Computed values

formula; case; method; intrinsic atomic orbital charge on Ga [e]; mean intrinsic atomic orbital charge per NH2OH ligand [e]; mean intrinsic atomic orbital charge per water ligand [e]; intrinsic atomic orbital charge on the most positive H [e]
aqueous [Ga(NH2OH)3(H2O)3]³⁺; "octahedral, singlet, ligand bound by 3 O on N, protonated at amine N ×3; ligand, in any protonation state: hydroxylamine"; ωB97M-V/SMD//B3LYP-D4 with no outer waters; 1.31; 0.33; 0.24; 0.452